| formula | symmetry | system | functional | result |
|---|---|---|---|---|
| bare Cu(100) slab | - | surface Cu atom (bonded to H and 8 Cu; level with the adsorbate-free surface's top heavy atom; one of 4 alike) beside adsorbed atomic H, coverage 0.99 per nm² | r2SCAN on r2SCAN+rVV10 geometries | ground-state Bader charge of Cu 0.06 e; Bader charge of Cu with the core hole (hole charge included) 0.52 e |
| cuprite Cu2O | - | chlorine-nitrogen pair (Cl_O–N_O), charge 0 | r2SCAN meta-GGA | QTAIM charge of a single Cu atom 1.0 Å away from the defect centre 0.45 e; QTAIM charge of a single O atom 2.3 Å away from the defect centre -1.09 e; QTAIM charge of a single Cu atom 2.3 Å away from the defect centre 0.48 e; QTAIM charge of a single Cu atom 2.4 Å away from the defect centre 0.47 e; QTAIM charge of a single Cu atom 2.5 Å away from the defect centre 0.52 e; average partial charge from Bader analysis of 2 copper atoms 3.1 Å away from the defect center 0.53 e |
| monoclinic HfO2 | P21/c | S on O's site next to interstitial Cu, charge +1, on the O site with 3 Hf at 2.04 to 2.14 Å, atom: Cu with 4 O at 1.99 to 2.56 Å, 1 S at 2.20 Å and 3 Hf at 2.60 to 2.78 Å, part of the defect | r2SCAN meta-GGA | ground-state Bader charge of Cu 0.57 e |
| Pd2Si | P-62m | Cu on Pd's site, the lowest of the inequivalent sites | r2SCAN meta-GGA | Bader charge on Cu 0.09 e; magnetic moment on the Cu atom 0 μB; Ω_rel -2.2 Å³; d_min(Cu-Si) 2.44 Å; d_min(Cu-Pd) 2.71 Å |
| cubic Co | Fm-3m | substitutional copper (Cu_Co), 108-site supercell | r2SCAN meta-GGA | Bader charge on Cu -0.15 e; d_min(Cu-Co) 2.50 Å; displacement of Cu from the ideal lattice site 0.00 Å; nearest-neighbour coordination of copper 12; Ω_rel 0.2 Å³; isotropic elastic dipole P_iso 0.3 eV |
| cubic RuSi | Pm-3m | copper substituting for ruthenium (Cu_Ru) | r2SCAN meta-GGA | Bader charge on Cu -0.04 e; magnetic moment on the Cu atom 0 μB; Ω_rel -0.1 Å³; d_min(Cu-Si) 2.51 Å; d_min(Cu-Ru) 2.91 Å |
| orthorhombic Ni2Si | Pnma | copper interstitial (Cu_i) | r2SCAN meta-GGA | Bader charge on Cu -0.07 e; magnetic moment on the Cu atom 0 μB; Ω_rel 17.8 Å³; d_min(Cu-Ni) 2.14 Å; d_min(Cu-Si) 2.33 Å |